First-principles data

Calculations on an undercoordinated C site (three Si neighbors, one dangling bond) to which Cl has been added near the boundary between SiO2 and the polar planes of 4H-SiC (4H-SiC(000-1) C-face/SiO2, interface no. 2, 0.9 Å on the semiconductor side) with HISS (remark: one site in one model; the site was built around H, so may be tight; a lower structure may be missing; not checked against measurements) yield a binding energy of Cl relative to a free Cl atom (positive if bound), charge state 0 before and after binding of 0.71 eV, an E_b(Cl) (free-atom reference, E_F = E_V of 4H-SiC, positive if bound) of 0.71 eV, an energy gain on capture of a neutral Cl atom from vacuum (Fermi level at the centre of the 4H-SiC gap, positive if exothermic) of 0.71 eV and a Cl binding energy E_b (free-atom reference, positive if bound, E_F at the 4H-SiC CBM) of -0.69 eV.